Simulation summary

Crystal & Symmetry & Case & Functional & Remark & Result \\
\hline
LaCr6S8 & R-3 & P_S defect (3-fold site), site fraction 1/16 & revTPSS & doubtful: it includes the strain energy of another functional's geometry & substitution energy E_sub 1.59 eV \\
Ga2GeO5 & Pnnm & - & r2SCAN & - & average volume per atom 12.4 Å³ per atom \\
wolframite-type MgMoO4 & - & Pb_Mo defect, site fraction 1/4 & r2SCAN+rVV10 & - & substitution energy E_sub 8.88 eV \\
Ca2Pd3Sn2 & R3m & Na_Ca defect (11-fold site), 25% Na substitution & r2SCAN & - & DOS near EF (about ±0.4 eV) 0.460 states/eV per atom \\